Calculated properties

| formula | system | functional | remark | lowest principal value of the elastic dipole (positive if it expands the crystal) (charge -2, Fermi level at the valence band top) [eV] | middle principal value of the elastic dipole (positive if it expands the crystal) (charge -2, Fermi level at the valence band top) [eV] | highest principal value of the elastic dipole (positive if it expands the crystal) (charge -2, Fermi level at the valence band top) [eV] |
|---|---|---|---|---|---|---|
| ferroelectric orthorhombic hafnium dioxide | pair made of Ti incorporated on the Hf sublattice and an O interstitial, in its lowest form at each charge | DFT-r2SCAN | not checked against measurements | -2.2 | 7.1 | 18.0 |